crystal; space group; system; theory; remark; WF [eV]
C1 Hf2 Ni1; Cmcm, No. 63; (110) slab, thickness t = 16.4 Å; HISS; -; 3.38
In1 Sn1 Sr2; Fm-3m, No. 225; (110) slab, thickness t = 5.6 Å; mBEEF; -; 2.85
Ba1 Pd1 Sn1; P213, No. 198; (001) slab, thickness t = 10.6 Å; HISS; -; 3.36
Ge2 Mn6 P1; P-62m, No. 189; (10-10) slab, thickness t = 21.9 Å; r2SCAN meta-GGA; -; 4.27
Co2 Fe1; C2/m, No. 12; (001) slab, thickness t = 15.8 Å; HSE06 hybrid DFT; -; 3.78
Nb1 S10 W4; Cm, No. 8; two-dimensional crystal, layer count 2; rev-vdW-DF2; -; 5.89
Cu1 Nb1 Sn1; Pnma, No. 62; (010) slab, thickness t = 5.8 Å; r2SCAN meta-GGA; -; 4.63
Ba1 La2 Mg3; P4/mmm, No. 123; (110) slab, thickness t = 11.3 Å; r2SCAN meta-GGA; -; 2.80
Ga1 In1 Sr1 Zn2; I4mm, No. 107; (100) slab, thickness t = 6.6 Å; DFT (PBEsol); -; 3.69
NiS2; -; (100) film, about 9 Å thick, with Te for the outermost S; SOGGA; -; 4.32
Co1 Ga1 Zr2; P21/m, No. 11; (010) slab, thickness t = 5.6 Å; vdW-DF3-opt2; -; 4.12
La2ZnSi; P21/m; (010) surface, 4.1 Å film; vdW-DF3-opt1; -; 2.70
Mg4PtSi2; R-3m; (11-20) surface, 11.0 Å film; HSE06 hybrid DFT; -; 4.01
HfWN; P3m1; (11-20) surface, 4.7 Å film; MS1; -; 3.01
La1 O1 Sn1; -; (100) slab, ca. 10 Å thick, in the ordered crystal's own setting; HSE06 hybrid DFT; doubtful; 2.77
Al5 Cu1 Ir1 Ni3; P4mm, No. 99; (110) slab, thickness t = 4.1 Å; r2SCAN+rVV10; -; 4.86
Ag1 Al1 Zr1; I4mm, No. 107; (110) slab, thickness t = 10.7 Å; optPBE-vdW; -; 4.13
Al1 Cu2; -; (10-10) slab, approx. thickness: 11 Å, orientation: {211} (parent cubic basis), substitution: In for outermost Al; r2SCAN meta-GGA; -; 4.41
Mg2Pt4Pd2B; -; (101) film, about 9 Å thick ({111} on the underlying cubic axes), with Hg for the outermost Mg; r2SCAN meta-GGA; -; 5.11
Ga1 Ir1 La1 Y1; Amm2, No. 38; (010) slab, thickness t = 6.2 Å; DFT (PBEsol); -; 3.16
MgRh3In2; P-3m1; (10-10) surface, 7.7 Å film; r2SCAN+SOC; -; 4.36
SrNiGa3; I4mm; (100) surface, 8.5 Å film; HSE12s; -; 3.72
B2 Ga3 N1 P4; R3m, No. 160; (11-20) slab, thickness t = 5.2 Å; DFT (PBEsol); -; 5.22
As2 S1 Sc3; P-3m1, No. 164; (10-10) slab, thickness t = 16.3 Å; WC; -; 3.82
CoAu3Al6; P3m1; (11-20) surface, 6.3 Å film; HSE06 hybrid DFT; -; 4.69
NbIr2Cu; -; (100) film, about 8 Å thick ({110} on the underlying tetragonal axes), with Pd for the outermost Cu; r2SCAN meta-GGA; -; 4.77
Au1 P1 Sr1; -; (100) slab, around 8 Å in thickness, indices relative to the ordered structure's axes, outermost Au exchanged for Cu; r2SCAN meta-GGA; -; 3.05
Mo5 Nb2 Ta1; I4/mmm, No. 139; (100) slab, thickness t = 6.7 Å; HSE06 hybrid DFT; -; 4.68
Ge1 O1 Sc1; P4/nmm, No. 129; (100) slab, thickness t = 9.2 Å; mBEEF; -; 3.75
Au2 Ca4 Sr1; -; (001) slab, around 8 Å in thickness, indices relative to the ordered structure's axes, outermost Ca exchanged for Ba; DFT (PBEsol); -; 2.29
Zr2ZnSi; Amm2; (010) surface, 3.8 Å film; r2SCAN+D3(BJ); -; 3.75
Fe1 Ga1 Pt3; C2/c, No. 15; (100) slab, thickness t = 6.5 Å; HSE06 hybrid DFT; -; 4.91